optB88-vdW on rev-vdW-DF2 geometries gives an ordered monolayer of the amine C4H11N (R-NH2 → RNH2*, R = butyl) on uncoated MgO(100) substrate (packing density 3.79 molecules/nm², 1 per supercell) (remark: this kind of calculation missed its lab check; such changes were mostly too negative) a change in work function on coating (the step in the vacuum level, with no band bending) of -1.59 eV.
rev-vdW-DF2 predicts that an ordered monolayer of the thiol C10H5F17S (R-SH → RS* + ½ H2, R = 1H,1H,2H,2H-perfluorodecyl) on uncoated NiAl(110) substrate (packing density 2.89 molecules/nm², 1 per supercell) (remark: this kind of calculation missed its lab check; such changes were mostly too negative) has a change in work function on coating of -0.04 eV.
r2SCAN+rVV10 on rev-vdW-DF2 geometries gives an ordered monolayer of the thiol C11H24S (R-SH → RS* + H*, R = undecyl, H* on a surface anion) on uncovered (10-10) surface of hexagonal wurtzite-type ZnO (packing density 2.98 molecules/nm², 1 per supercell) (remark: this kind of calculation missed its lab check; such changes were mostly too negative) a change in work function on coating (the step in the vacuum level, with no band bending) of -1.11 eV.
optB88-vdW on rev-vdW-DF2 geometries gives an ordered monolayer of the amine C12H27N (R-NH2 → RNH2*, R = dodecyl) on bare Au(111) (4.58 molecules per nm², 1 per cell) (remark: this kind of calculation missed its lab check; such changes were mostly too negative; noisy by about 0.05 eV; without the herringbone reconstruction) a change in work function on coating of -2.78 eV.
BEEF-vdW on rev-vdW-DF2 geometries predicts that an ordered monolayer of the carboxylic acid C13H26O2 (R-COOH → RCOO* + H*, R = dodecyl, H* on a surface anion) on uncoated AlN(10-10) substrate (packing density 4.32 molecules/nm², 2 per supercell) (remark: this kind of calculation missed its lab check; such changes were mostly too negative) has a change in work function on coating (the step in the vacuum level, with no band bending) of -0.39 eV.
optB88-vdW on rev-vdW-DF2 geometries gives an ordered monolayer of the carboxylic acid C11H5F17O2 (R-COOH → RCOO* + ½ H2, R = 1H,1H,2H,2H-perfluorodecyl) on clean Al(111) single-crystal surface (packing density 2.42 molecules/nm², 1 per supercell) (remark: this kind of calculation missed its lab check; such changes were mostly too negative; noisy by about 0.05 eV; a thicker slab binds a little more weakly) a change in work function on coating of -0.68 eV.
rev-vdW-DF2 predicts that an ordered monolayer of the alkyne C8H6 (R-C≡CH → RCC* + ½ H2, R = phenyl) on clean Ag(111) single-crystal surface (packing density 3.97 molecules/nm², 2 per supercell) (remark: this kind of calculation missed its lab check; such changes were mostly too negative) has a change in work function on coating of -1.20 eV.
rev-vdW-DF2 gives an ordered monolayer of the alcohol C12H26O (R-OH → RO* + H*, R = dodecyl, H* on a surface anion) on adsorbate-free rutile-type TiO2(110) (packing density 3.49 molecules/nm², 2 per supercell) (remark: this kind of calculation missed its lab check; sensitive to the slab's thickness; such changes were mostly too negative; protons moved, so the layer isn't quite the equation's product) a change in work function on coating (the step in the vacuum level, with no band bending) of -1.68 eV.